Simulation summary

iridium (Ir) [No. 225], (111) cleavage with Cr replacing Ir atoms at the fracture plane, 3.91 Cr per nm² or 1 per 4 primitive cells of the plane, neutral cell, cut between atomic planes 2.22 Å apart; r2SCAN (remark: this method missed its lab check; r2SCAN probably overstates the clean faces' magnetism); segregation energy per Cr atom from the bulk to the relaxed fracture surface (negative for an embrittler) 0.28 eV; change in relaxed work of separation ΔW_sep/W_sep,0 relative to the pure crystal 3.5 %